Calculated properties

## platinum(II) sulfate [#15]
r2SCAN meta-GGA results
shear elastic modulus: 13 GPa
elastic modulus: 32 GPa

## Cs5K4Au [I4/mmm]
r2SCAN meta-GGA results
shear elastic modulus: 2 GPa
elastic modulus: 4 GPa

## Hf4ZrN4 [#87]
r2SCAN meta-GGA results
shear elastic modulus: 128 GPa
elastic modulus: 325 GPa

## CaPdSn [#62]
r²SCAN+rVV10 results
shear elastic modulus: 27 GPa
elastic modulus: 73 GPa

## LiCd2GaS4 [#121]
r2SCAN meta-GGA results
shear elastic modulus: 20 GPa
elastic modulus: 53 GPa

## SrCdBi2 [I4/mmm]
r²SCAN+rVV10 results
shear elastic modulus: 24 GPa
elastic modulus: 59 GPa

## AgBi3 [#166]
r²SCAN+rVV10 results
shear elastic modulus: 16 GPa
elastic modulus: 45 GPa

## spinel cobalt chromite
r²SCAN+U results
shear elastic modulus: 83 GPa
elastic modulus: 217 GPa

## rock-salt MnO [Fm-3m]
r²SCAN+U results
shear elastic modulus: 68 GPa
elastic modulus: 179 GPa
experiment: shear modulus = 68.1 GPa (manganosite, single crystal, 298 K, Hill average from single-crystal moduli), Young's modulus = 173 GPa (cubic, polycrystal, 293 K)

## Bi2Fe4O9 [#55]
r²SCAN+U results
shear elastic modulus: 45 GPa
elastic modulus: 116 GPa

## YCd4 [#74]
r²SCAN+rVV10 results
shear elastic modulus: 21 GPa
elastic modulus: 57 GPa

## Fe3NiP2 [#26]
r2SCAN meta-GGA results
shear elastic modulus: 98 GPa
elastic modulus: 256 GPa